{"formula": "4H-SiC", "sg": "P6_3mc", "case": "substitutional scandium impurity at the silicon site next to a substitutional vanadium impurity at the silicon site, 4H polytype, charge -1, spin 1/2, on the quasi-cubic site of Si and the quasi-cubic site of Si, about C1 symmetry, nucleus: V with 4 C at 1.88 to 2.00 Å, part of the defect and with the most spin", "xc": "DFT-HSE06", "remark": "transition-metal guests' couplings missed their lab check; the orbital term is left out, and may be large", "principal ⁵¹V hyperfine value (smallest in size) [MHz]": 18.9, "principal ⁵¹V hyperfine value (middle in size) [MHz]": 32.7, "principal ⁵¹V hyperfine value (largest in size) [MHz]": -250, "core-polarization part of the isotropic ⁵¹V hyperfine coupling [MHz]": -252}
{"formula": "prereaction complex for gas-phase formation of Ti(NH2)3I and HI from Ti(NH2)2I2 and NH3 by protonolysis", "case": "multiplicity = 1", "xc": "ωB97M-V//ωB97X-D3(BJ)", "remark": "not checked against measurements", "enthalpy at 298 K relative to the separated reactants [kJ/mol]": -66.3}
{"formula": "Si", "case": "tin–cobalt defect pair (Sn_{Si}–Co_{i}), charge +1, spin 1, about C2v symmetry, nucleus: Si with 4 Si at 2.35 to 2.39 Å and 1 Co at 2.76 Å, 2.76 Å from the atom with the most spin, mean of 4 alike", "xc": "DFT-HSE06", "remark": "the isotropic part lacks core polarization", "principal ²⁹Si hyperfine value (smallest in size) [MHz]": -6.43, "principal ²⁹Si hyperfine value (middle in size) [MHz]": -7.62, "principal ²⁹Si hyperfine value (largest in size) [MHz]": -9.28}
{"formula": "thermal atomic layer deposition of rhodium from [Rh(acac)(cod)] and N2H4 on the Rh(211) surface", "case": "doses: 10 Pa for 2 s then 100 Pa for 10 s, with 5 s purges, acac: acetylacetonate, cod: 1,5-cyclooctadiene", "xc": "a mean-field microkinetic model on r²SCAN+rVV10//rev-vdW-DF2 (worse than guessing on published processes)", "remark": "this model missed its lab check; every site acts as a step edge in the model; the precursor already loosens a ligand as it lands; the model has no sink for the precursor's carbon, so any that stays limits growth; the slab's lower magnetic state isn't used; no growth of Rh; that may be false, as this functional puts deposition too far uphill", "net Rh growth per cycle (300 °C) [atoms/nm²]": 0.021}